Simulation summary

PBEsol predicts that CaCd$_2$P$_2$ [P$\bar{3}$m1] has a hole mass (harmonic mean over directions) of 0.174 m_e.

PBEsol gives double perovskite Ba2MnMoO6 [Fm-3m] a net moment of 0.36 μB per atom.

MACE-MPA-0 (machine-learned potential) predicts that HfCrC2 [R-3m] (remark: without LO-TO splitting) has a top optical phonon of 657 cm⁻¹.

PBE predicts that a 2D sheet of WSSe (-1% in-plane biaxial strain) has a computed band gap of 1.69 eV.

r2SCAN gives ordered W$_{0.5}$Mo$_{0.5}$N [P$\bar{3}$m1] a density of states within about 0.2 eV of the Fermi level of 0.446 states/eV per atom and a mean Fermi velocity of 7.370 10⁵ m/s.

PBE gives ordered Ta$_{0.8}$Nb$_{0.2}$C [R$\bar{3}$m] (-1% equibiaxial strain in (0001)) a strain normal to the (0001) plane of 0.745 %.

PET-OMat-S (machine-learned potential) gives HfZr$_2$CN$_2$ [C2] (+2.4% uniaxial strain parallel to [010]) an energy relative to the unstrained cell of 7.369 meV/atom and a uniaxial stress, positive in tension of 8.065 GPa.

PBE predicts that Al2B3N4P [Imm2] has a mean electron mass of 0.52 electron masses.

PBEsol+SOC predicts that aluminum nitride [Fm$\bar{3}$m] has a computed band gap of 4.60 eV. Measurements on AlN (wurtzite, P63mc) find a band gap of 6.2 eV (300 K, direct).

SevenNet-0 (machine-learned potential) gives MnCo$_3$ [P$\bar{6}$m2] a shear modulus (Hill average) of 94.53 GPa, a Young's modulus (Hill average) of 246.4 GPa, an elastic constant C11 of 412.1 GPa, an elastic constant C12 of 240.5 GPa, an elastic constant C13 of 88.27 GPa and an elastic constant C33 of 298.8 GPa.

rev-vdW-DF2 predicts that ordered GaSe$_{0.75}$S$_{0.25}$ [P3m1] has a volume of 24.1 Å³ per atom.

PW91 predicts that fcc nickel has a net moment of 0.63 μB per atom. Experiment gives it a saturation moment per atom of 0.6 μB (bulk value).

PBE gives Cs$_2$RbBiF$_6$ [Fm$\bar{3}$m] a mean electron mass of 0.96 electron masses.

PBEsol predicts that Ta$_3$Nb$_4$VN$_8$ [Cm] (-2.4% equibiaxial strain in (001)) has a computed band gap of 0.00 eV.

PBEsol gives Ti$_2$N$_2$O [Cmc2$_1$] (-1% uniaxial strain parallel to [100]) an energy relative to the unstrained cell of 0.492 meV/atom and a uniaxial stress, positive in tension of -1.057 GPa.

PBE+D3(BJ) predicts that InVP2Br2 [P-6m2] (-0.5% biaxial strain in the (0001) plane) has a density of states within about 0.2 eV of the Fermi level of 0.575 states/eV per atom, an energy relative to the unstrained cell of 0.505 meV/atom and a mean in-plane stress, positive in tension of -0.637 GPa.